Simulation summary

We ran r²SCAN on the (Ca_Hf + V_O) complex in m-HfO2 (-2 charge state, on the oxygen site with 3 hafnium neighbors between 2.04 and 2.14 Å) (remark: the vacancy's electrons may be shared out unevenly) and found that its q_Bader(O) for one atom 4.0 Å from the defect center is -1.36 e.